Simulation summary

PtSSe (space group P-3m1), 2D form, 1 layer by r2SCAN+D3(BJ) → cleavage energy 0.43 J/m2
ordered Sn0.5Ge0.5S0.5Se1.5 (space group P21/m), 2D form, 2 layers by rVV10 → cleavage energy 0.40 J/m2